First-principles data

[PBEsol+D3(BJ)] InGa2AsSb2 (Pm), neutral In vacancy (next to 1 As and 3 Sb), 24-atom cell, from the pure elements (remark: doubtful: it includes the strain energy of another functional's geometry): formation energy E_f = 2.1 eV
[HSE06] AuSrZn3 (I4mm), neutral Au monovacancy (V_Au), 25-atom cell, chemical potentials of the pure elements (remark: doubtful: it includes the strain energy of another functional's geometry): formation energy E_f = 1.4 eV